clean C54 TiSi2(001) versus amorphous SiO2 with 4.1 OH groups per nm², initial uptake of MoCl5 after the inhibitor acetylacetone (enol) (100 Pa; a full layer wherever it stays), partial pressure of the precursor: 10 Pa; transition-state theory on optB88-vdW//r2SCAN+rVV10 (no better than guessing on published processes) (remark: r2SCAN+rVV10 missed its lab check on sticking probabilities; first steps on ideal surfaces, not a film's selectivity; one patch of a glass that a learned potential made; the slab has a lower form; this approach missed its lab check on selectivity; uptake on SiO2 may be too low; uptake on TiSi2(001) may be too high); log₁₀ of the uptake-rate ratio of TiSi2(001) to SiO2 at 250 °C: 0.0